Computed values

crystal, case, functional, remark, "binding energy of the Ir 4f7/2 photoemission line (zero at the Fermi level, calibrated using one measured line) [eV]", Ir 4f7/2 binding energy shift relative to the substrate peak [eV], "Ir 4f7/2 XPS shift due to initial-state effects, measured from the substrate's own peak [eV]", final-state component of the Ir 4f7/2 CLS (referenced to the substrate line) [eV]
"p(2×2)-O/Ir(111) (0.25 ML, fcc hollow)", "surface Ir atom (bonded to 9 Ir, and to Cl of the adsorbate; 1.2 Å below the adsorbate-free surface's top heavy atom) beside reacted HCl (split into Cl (on Ir) and H (on Ir)), coverage 0.98 per nm²", r2SCAN ΔSCF on r2SCAN+rVV10 geometries, other products may be lower, 60.58, -0.23, -0.28, 0.05